{"formula": "Zn₀.₆₇Mg₀.₃₃O:S (wurtzite, 4.17% of anion sites substituted)", "case": "unstressed, disorder represented by a single Zn₃₂Mg₁₆O₄₆S₂ quasirandom cell", "xc": "r²SCAN+rVV10", "mean Born effective charge of S, ⊥ c [e]": -1.44, "mean Z*_zz of S (z ∥ c) [e]": -1.56}